Computed values

cubic SrFeO3
functional: r2SCAN+U
Sr 4d projected DOS at the Fermi level (states/eV per Sr atom): 0.002
Fe 3d projected DOS at the Fermi level (states/eV per Fe atom): 0.11
O 2p projected DOS at the Fermi level (states/eV per O atom): 0.13

hexagonal Ce7Rh3 (P6_3mc)
functional: r²SCAN
Ce 5d projected DOS at the Fermi level (states/eV per Ce atom): 0.79
Ce 4f projected DOS at the Fermi level (states/eV per Ce atom): 1.45
Rh 4d projected DOS at the Fermi level (states/eV per Rh atom): 0.19

tetragonal Sr3Zn2In (P4/mmm)
functional: r²SCAN
Sr 4d projected DOS at the Fermi level (states/eV per Sr atom): 0.63
Zn 3d projected DOS at the Fermi level (states/eV per Zn atom): 0.004
In 5s projected DOS at the Fermi level (states/eV per In atom): 0.045
In 5p projected DOS at the Fermi level (states/eV per In atom): 0.64

LaCo2B6 (Immm)
functional: r²SCAN
La 5d projected DOS at the Fermi level (states/eV per La atom): 0.15
La 4f projected DOS at the Fermi level (states/eV per La atom): 0.078
Co 3d projected DOS at the Fermi level (states/eV per Co atom): 0.76
B 2p projected DOS at the Fermi level (states/eV per B atom): 0.14

rhombohedral Hf2CSb (R-3m)
functional: r²SCAN
Hf 5d projected DOS at the Fermi level (states/eV per Hf atom): 0.51
C 2p projected DOS at the Fermi level (states/eV per C atom): 0.091
Sb 5s projected DOS at the Fermi level (states/eV per Sb atom): 0.021
Sb 5p projected DOS at the Fermi level (states/eV per Sb atom): 0.61

orthorhombic YPd2Sn4 (Pnma)
functional: r²SCAN
Y 4d projected DOS at the Fermi level (states/eV per Y atom): 0.56
Pd 4d projected DOS at the Fermi level (states/eV per Pd atom): 0.18
Sn 5s projected DOS at the Fermi level (states/eV per Sn atom): 0.090
Sn 5p projected DOS at the Fermi level (states/eV per Sn atom): 0.25

monoclinic La6Sb2Te3Se (C2/m)
functional: r2SCAN+rVV10
La 5d projected DOS at the Fermi level (states/eV per La atom): 0.66
La 4f projected DOS at the Fermi level (states/eV per La atom): 0.14
Sb 5s projected DOS at the Fermi level (states/eV per Sb atom): 0.003
Sb 5p projected DOS at the Fermi level (states/eV per Sb atom): 0.070
Te 5s projected DOS at the Fermi level (states/eV per Te atom): 0.003
Te 5p projected DOS at the Fermi level (states/eV per Te atom): 0.063

tetragonal Y5Os4Ge10 (P4/mbm)
functional: r²SCAN
Y 4d projected DOS at the Fermi level (states/eV per Y atom): 0.42
Os 5d projected DOS at the Fermi level (states/eV per Os atom): 0.97
Ge 4s projected DOS at the Fermi level (states/eV per Ge atom): 0.039
Ge 4p projected DOS at the Fermi level (states/eV per Ge atom): 0.32